First-principles data

rhombohedral scandium titanium iron oxide (ScTi2FeO6) [R3]; revTPSS; density of states within about 0.2 eV of the Fermi level 0.318 states/eV per atom; spin polarisation near the Fermi level -98.87 %; largest spin moment on one atom 3.492 μB
rhombohedral barium molybdenum fluoride (BaMoF6) [R-3], +3.38% shear deformation between [11-20] and [0001]; DFT (r2SCAN) (remark: doubtful: the average over energy may be far from the value at the Fermi level itself, and can even change the other way); density of states within about 0.2 eV of the Fermi level 0.999 states/eV per atom